Simulation summary

r2SCAN+rVV10 gives ZrCa3O5 in I4/mcm, No. 140 a net magnetic moment μ of 0.00 μB per atom.
DFT (LDA) predicts that Zr3Ge in P4_2/n, No. 86 has a net magnetic moment μ of 0.00 μB per atom.
DFT-r2SCAN gives ZrBaN2 in P4/nmm, No. 129 a net magnetic moment μ of 0.00 μB per atom.
DFT-HSE06 gives Ga10Si2O19 in Cmc2_1, No. 36 a net magnetic moment μ of 0.00 μB per atom.
DFT-r2SCAN gives chalcopyrite CdSiAs2 in I-42d a net magnetic moment μ of 0.00 μB per atom.
DFT-r2SCAN gives InCuOS in C2/m, No. 12 a net magnetic moment μ of 0.00 μB per atom.
r2SCAN+rVV10 gives In9Rh4La11 in Cmmm, No. 65 a net magnetic moment μ of 0.00 μB per atom.
r2SCAN+U gives MnSO4 in Cmcm a net magnetic moment μ of 0.00 μB per atom.